Simulation summary

Within MACE-MPA-0 (machine-learned potential), BaSiO₂S in P4/mmm is found to have a formation energy of -1.73 eV per atom.
InGa₂P₂Sb in I4̄m2 was studied in PBEsol, where its formation energy equals -0.19 eV per atom.
Within LDA, YHf2Zr in Pmm2 is found to have a formation energy of 0.08 eV per atom.
Within PBE, Nb₅Mn₅Si₆ in P31m is found to have a formation energy of -0.42 eV per atom.
Within LDA, SrTi₂HfO₆ in P4/mmm (remark: doubtful: it includes the strain energy of another functional's geometry) is found to have a formation energy of -3.16 eV per atom.
Within WC, ordered IrNiGe₀.₅Si₀.₅ in P3m1 (remark: doubtful: it includes the strain energy of another functional's geometry) is found to have a formation energy of -0.31 eV per atom.
Within SCAN, ordered W₀.₅Mo₀.₅O₃ in Cmm2 (started as Cmm2 (form 1)) is found to have a formation energy of -2.19 eV per atom.
Within SCAN, ordered Hf₀.₅Zr₀.₅WO₄ in C222 (remark: doubtful: it includes the strain energy of another functional's geometry) is found to have a formation energy of -2.67 eV per atom.
Within PBE, HfMo₂N₃ in P6₃/mmc is found to have a formation energy of -0.88 eV per atom.
Within rev-vdW-DF2, WRuP₂Cl₂ in P6̄m2 is found to have a formation energy of -0.13 eV per atom.
Ag₃Cu₃Sn₂ in Pm was studied in PBEsol, where its formation energy equals 0.01 eV per atom.
TaRhRu₂ in P4/mmm was studied in BLYP (remark: doubtful: it includes the strain energy of another functional's geometry), where its formation energy equals -0.26 eV per atom.